Computed values

Within BEEF-vdW, RbAgTiF6 (P312) (remark: doubtful) is found to have a CBM effective mass of 6.08 m_0.

Within DFT-LDA, tetragonal K3In2Br5 (I4/mmm, #139) is found to have a CBM effective mass of 0.28 m_0.

cubic Sr2AlAsO6 (Fm-3m, #225) was studied in LDA+U, where its CBM effective mass equals 0.33 m_0.

Within r2SCAN+D3(BJ), orthorhombic MgZnSn2O6 (Imm2, #44) is found to have a CBM effective mass of 0.31 m_0.

Within BLYP, Ag2Hf2NbPO10 (C2) is found to have a CBM effective mass of 0.52 m_0.

rhombohedral CsSbCl6 (R-3, #148) was studied in DFT (PBEsol), where its CBM effective mass equals 1.04 m_0.

Ca2V2O7 (C2/m) was studied in DFT (r2SCAN) (remark: doubtful), where its CBM effective mass equals 2.10 m_0.

Within DFT-LDA, cubic LiYAuIn (F-43m, #216) (remark: doubtful: the gap is so narrow that the bands may be inverted) is found to have a CBM effective mass of 0.52 m_0.

Within DFT (PBEsol), CsLiS (P4/nmm) (remark: doubtful) is found to have a CBM effective mass of 0.62 m_0.

tetragonal RbKO (P4_2/mmc, #131) was studied in DFT (r2SCAN), where its CBM effective mass equals 0.39 m_0.

Within DFT (r2SCAN), orthorhombic BaSn3Te4 (Cmmm, #65) (remark: doubtful) is found to have a CBM effective mass of 0.13 m_0.

Within DFT (r2SCAN), orthorhombic SrCaMgAs2 (Cmc2_1, #36) is found to have a CBM effective mass of 0.34 m_0.

Within DFT (r2SCAN), Al2NP (Pmn21) (remark: doubtful) is found to have a CBM effective mass of 0.36 m_0.

monoclinic InGa3AlAs2Sb3 (Cm, #8) was studied in hybrid DFT (HSE06), where its CBM effective mass equals 0.05 m_0.

tetragonal KSr2Nb3O10 (P4/mmm, #123) was studied in r2SCAN+D3(BJ)-ATM, where its CBM effective mass equals 0.44 m_0.

rhombohedral LiGeNO (R3m, #160) was studied in TASK, where its CBM effective mass equals 0.31 m_0.

Within r2SCAN-L, hexagonal NaLiO2 (P6_3/mmc, #194) is found to have a CBM effective mass of 0.63 m_0.

tetragonal KTaN2 (I-42d, #122) was studied in DFT (PBEsol), where its CBM effective mass equals 0.58 m_0.

orthorhombic Cu2MgTiS2Se2 (Fmm2, #42) was studied in DFT (PBEsol) (remark: doubtful), where its CBM effective mass equals 0.72 m_0.

Cs2P2S5O (Imm2) was studied in DFT (r2SCAN) (remark: doubtful), where its CBM effective mass equals 0.80 m_0.

Within SCAN+rVV10, tetragonal Cs2CdGeS4 (I-4, #82) is found to have a CBM effective mass of 0.46 m_0.

orthorhombic Cs3InP2 (Ibam, #72) was studied in DFT (PBEsol), where its CBM effective mass equals 0.20 m_0.

triclinic BaSbO3 (P-1, #2) was studied in DFT (r2SCAN) (remark: doubtful), where its CBM effective mass equals 0.28 m_0.

monoclinic Li2Pb2Se3 (C2/m, #12) was studied in DFT (r2SCAN), where its CBM effective mass equals 0.25 m_0.